crystal, space group, functional, theoretical band gap with spin-orbit coupling [eV]
tetragonal La2YBi3, I4/mmm, hybrid DFT (HSE06), 0.00
AcSiBr, R-3m, hybrid DFT (HSE06), 0.00
Hf6CoTe2, P-62m, DFT (r2SCAN), 0.00
Sr2ScAg3Sn4, P-4m2, DFT (r2SCAN), 0.00
orthorhombic NbPdTe5, Pnma, hybrid DFT (HSE06), 0.00
orthorhombic Sr3Pt3Sn, Cmcm, DFT (r2SCAN), 0.00
rhombohedral ScHf2Rh4Zn, R-3m, DFT (r2SCAN), 0.00
orthorhombic Ni12SnB5, Immm, DFT (r2SCAN), 0.00
tetragonal LaHfNbIr2, I-4m2, DFT (r2SCAN), 0.00
tetragonal Pd2Pt, I4/mmm, DFT (r2SCAN), 0.00
Au6AlBi, P4/mmm, hybrid DFT (HSE06), 0.00
hexagonal CaIrIn, P-62m, DFT (r2SCAN), 0.00
orthorhombic CaBi2F11, Ibam, hybrid DFT (HSE06), 0.00
triclinic La3SnC, P-1, DFT (r2SCAN), 0.00
monoclinic NiPdNbTe3, P21/m, r2SCAN+rVV10, 0.00
cubic Ba2Sr6RhAu, Fm-3m, DFT (r2SCAN), 0.00
rhombohedral AgAu4Zn2Si, R-3m, DFT (r2SCAN), 0.00
tetragonal Au2F, P4/nmm, hybrid DFT (HSE06), 0.00
orthorhombic Y4IrSn3, Pmm2, DFT (r2SCAN), 0.00
rhombohedral Mg2Al3Sn, R-3m, DFT (r2SCAN), 0.00
tetragonal Ta3Mo, P4/nmm, DFT (r2SCAN), 0.00
rhombohedral Hf2BSe, R-3m, DFT (r2SCAN), 0.00
cubic ThB12, Fm-3m, DFT (r2SCAN), 0.00
monoclinic CmB4O8, C2/c, DFT (r2SCAN), 0.00